LuWN3 (space group Pm, #6) by LAK => theoretical E_g^dir 1.157 eV
RbAu2SbSe4 (space group I222, #23), under an applied pressure of 1.5 GPa by HSE06 => theoretical E_g^dir 1.423 eV